{"formula": "Cu3BeTe4", "sg": "I-42m", "case": "(001) surface", "xc": "r²SCAN+rVV10", "surface energy per unit area [J/m2]": 0.5}
{"formula": "Sc3O5", "sg": "C2/m", "xc": "DFT (r2SCAN)", "density ρ [g/cm^3]": 4.03, "energy relative to the most stable decomposition products [meV atom⁻¹]": 113, "cohesion energy [eV atom⁻¹]": 6.79}
{"formula": "Zn3InGaN4", "sg": "P63cm", "xc": "DFT (r2SCAN)", "atomic volume [Å³/atom]": 12}
{"formula": "(001) NaInSnO4 surface", "sg": "P4122", "xc": "DFT (r2SCAN)", "VBM depth below vacuum [eV]": 5.9}
{"formula": "BaTa3Zn5", "sg": "P6mm", "xc": "DFT (r2SCAN)", "calculated energy band gap [eV]": 0.0}
{"formula": "Mg3NbO5", "sg": "P1", "case": "spin-restricted", "xc": "DFT (r2SCAN)", "E_form [eV atom⁻¹]": -2.9}
{"formula": "ZrNb3Cr2Mn6", "sg": "Cm", "xc": "DFT (r2SCAN)", "total magnetic moment per atom [Bohr magnetons per atom]": 0.0}
{"formula": "Cu2CoScO5", "sg": "Pna21", "xc": "r²SCAN+U", "atomic volume [Å³/atom]": 11}
{"formula": "(210) Nb4MoAs4 surface", "sg": "I4/m", "xc": "DFT (PBEsol)", "work function [eV]": 4.0}
{"formula": "(100) MnFe6In4TiO18 surface", "sg": "P21212", "xc": "r²SCAN+U", "surface energy per unit area [J/m2]": 1.2}
{"formula": "(10-17) Bi2Sb2S3 surface", "sg": "R-3m", "xc": "r²SCAN+rVV10", "surface energy per unit area [J/m2]": 0.6}
{"formula": "Y2BO3N", "sg": "P3m1", "xc": "DFT (r2SCAN)", "atomic volume [Å³/atom]": 14}
{"formula": "calciborite (CaB2O4)", "xc": "hybrid DFT (HSE06)", "calculated smallest direct gap [eV]": 7.93}
{"formula": "Sr3MnO5", "sg": "C2/c", "xc": "r²SCAN+U", "density ρ [g/cm^3]": 5.22, "energy relative to the most stable decomposition products [meV atom⁻¹]": 33}
{"formula": "Ni3NbO6", "sg": "P-1", "xc": "r²SCAN+U", "remark": "the magnetic order is undecided", "saturation magnetization [T]": 0.00, "magnitude of the spin polarisation of the Fermi-level density of states [%]": 0.00, "energy change from FM to the most stable non-FM ordering [meV per magnetic atom]": -31}
{"formula": "La3MoS6", "sg": "P21/m", "xc": "r²SCAN+rVV10", "density ρ [g/cm^3]": 5.18, "energy relative to the most stable decomposition products [meV atom⁻¹]": 56, "cohesion energy [eV atom⁻¹]": 5.79}